Computed values

Calculations on orthorhombic Ba2PtZn in Amm2 with DFT (r2SCAN) yield a permittivity at 633 nm (ε1) of -6.4 and a permittivity at 633 nm (ε2) of 12.